DFT results

According to r²SCAN on HSE06 geometries, a beryllium atom occupying a gallium lattice site in GaN (gallium nitride) (charge 0, spin 1/2, about C3v symmetry, nucleus: N with 1 Be at 1.71 Å and 3 Ga at 1.95 to 1.97 Å, 3.31 Å from the atom with the most spin, mean of 3 alike) has a ¹⁴N NQCC of -0.91 MHz and an atomic spin population (Voronoi partitioning) of 0.022 electrons. At the HSE06 hybrid DFT level, a calcium atom occupying a gallium lattice site complexed with interstitial hydrogen in β-gallium oxide (charge +1, spin 1/2, on the Ga site with 6 O at a mean 2.00 Å, about C1 symmetry, nucleus: O with 3 Ga at 1.86 to 1.95 Å, 2.77 Å from the atom with the most spin) shows a p-orbital spin population in the atom's PAW sphere of 0.034 electrons. At the HSE06 hybrid DFT level, a cobalt atom occupying an aluminum lattice site in α-alumina (net spin 1 μB at charge +1 and 0 μB at charge 0) (remark: such values missed their lab check) shows a lattice relaxation energy in charge state +1, starting from the relaxed structure of charge state 0 of 0.88 eV, a HR factor, q = +1, starting at the q = 0 geometry of 9.7, an accepting-mode phonon energy ħΩ for charge state +1, along the +1/0 configuration coordinate of 81 meV, a lattice relaxation energy in charge state 0, starting from the relaxed structure of charge state +1 of 0.92 eV, a HR factor, q = 0, starting at the q = +1 geometry of 9.9 and an accepting-mode phonon energy ħΩ for charge state 0, along the +1/0 configuration coordinate of 84 meV. According to optB88-vdW//rev-vdW-DF2, SiH2Cl2(ads) → SiH2Cl(ads) + Cl(ads) on Si-terminated NiSi2(111) at an Cl precoverage of 8.7 nm⁻² (1.15 nm² cell) (remark: the same calculation in rev-vdW-DF2 missed its lab check on clean surfaces' barriers; the barrier may be too high, as the path starts above the reactants' lowest state; the surface itself rearranges; the layer rearranges into a higher form than its reference, and a lower one may exist; it binds differently on the clean surface) has a ΔΔE_TS (covered − clean, each vs. gas phase) of 2.64 eV. At the rev-vdW-DF2 on r²SCAN+rVV10 geometries level, one H2O molecule in vitreous La2Si2O7 (at one cell's bottleneck, in a ring of 2 La, 3 Si and 5 O atoms, centred 1.29 Å from the nearest atom of the undisturbed glass, closest contact H to O 1.82 Å) (remark: not checked against measurements; a learned potential made the glass; bonds of the glass change; for the intact gas, which may also react with the glass; a lower path may be missing) shows a gas permeation barrier, taken as the maximum insertion energy along the easiest path through the glass with respect to the free gas of 0.81 eV. According to PBE0-D3(BJ)/SMD//B3LYP-D4 with no outer waters, the aqueous conversion of [TiO(C5H7O2)2(H2O)] (distorted octahedral, singlet, ligand bound by 4 carbonyl O) to [TiO(C5H7O2)2] (square pyramidal, singlet, ligand bound by 4 carbonyl O) (balanced by liquid water; ligand, in any protonation state: acetylacetonate) (remark: not checked against measurements) has a standard Gibbs free energy change at 25 °C of -7.9 kJ/mol. According to harmonic transition-state theory on RPBE//rev-vdW-DF2, cleavage of WO2Cl2* into WO2Cl* + Cl* on a tetragonal WSi2(112) slab terminated by Si and pre-covered by 4.0 N(CH3)2 per nm² (1.24 nm² cell) (remark: the surface itself rearranges; the layer rearranges into a higher form than its reference, and a lower one may exist; the saddle has no imaginary mode on a rigid slab; may be too fast, as any rise to the separated fragments isn't counted; the reactant is unbound in this method, so this means little) has a log10(k_1/s⁻¹), forward step, T = 200 °C of 6.0, a log10(k_1/s⁻¹), forward step, T = 300 °C of 7.1 and a log10(k_1/s⁻¹), forward step, T = 400 °C of 7.9. According to r²SCAN+rVV10, the 6-cation-layer free-standing (0001) slab of hexagonal wurtzite ZnO (P63mc) (2×2 cell, with 3 × (NH2⁻ added on the positive face and H⁺ added on the negative face) per 36 Å² cell) (remark: not checked against measurements; the relaxation didn't fully converge) has a mean cation–O bond length for 3-coordinate O on the negatively polarized surface of 1.91 angstrom, an average Bader charge of O bonded to 3 cations at the negative polar face of -1.26 e, an average cation–OH bond length for 3-fold coordinated OH on the negative polar surface of 2.05 angstrom and an average QTAIM charge of OH with 3 cation neighbors at the surface with negative polarization charge of -0.72 e. At the LAK on r²SCAN geometries level, cubic SrTiO3 (Pm-3m) with H on 4.17% of the O sites (2.1×10²¹ cm⁻³) (periodic array of neutral dopants, at the undoped r2SCAN lattice, no spin-orbit coupling) (remark: the same calculation in HSE06 missed its lab check) shows a computed change in the gap between the host-like VBM and CBM on doping of 0.240 eV. At the HSE06 + one-dimensional multiphonon theory level, an iron atom occupying a lanthanum lattice site in hexagonal lanthanum oxide [P-3m1] (net spin 6 μB at charge +1 and 5 μB at charge 0) (remark: the host also self-traps holes; from an extrapolated curve; such values missed their lab check badly, and real capture can be far faster) shows a hole capture cross-section σ_p at room temperature via direct multiphonon emission, defect charge q = 0 before capture of 2.7e-15 cm², a hole capture cross-section σ_p at 150 K via direct multiphonon emission, defect charge q = 0 before capture of 3.3e-15 cm², a hole capture cross-section σ_p at 450 K via direct multiphonon emission, defect charge q = 0 before capture of 2.3e-15 cm², a hole trapping coefficient at room temperature via direct multiphonon emission, trap charge state 0 prior to capture of 2.1e-08 cm³/s and an E_a of the hole-capture cross-section σ_p(T) around 300 K (initial charge state q = 0) of -0.01 eV. At the optB88-vdW//rev-vdW-DF2 level, Pt(CH2CHCH2)2 adsorbed on Pt(111) (remark: the same calculation in rev-vdW-DF2 missed its lab check on binding energies) shows a free energy of adsorption with harmonic vibrational contributions at 200 °C and 10 Pa of -1.83 eV, a free energy of adsorption with harmonic vibrational contributions at 300 °C and 10 Pa of -1.53 eV and a free energy of adsorption with harmonic vibrational contributions at 400 °C and 10 Pa of -1.23 eV. At the HSE06 hybrid DFT level, Nb substituting for Mo next to O substituting for Te in free-standing single-layer 2H-MoTe2 (remark: such sites, shapes and spins missed their lab check) shows a q_Bader(Nb), charge state -1 of 1.44 e, a d_min(O–Nb) in charge state -1 of 2.03 angstrom and a q_Bader(O), charge state -1 of -1.17 e.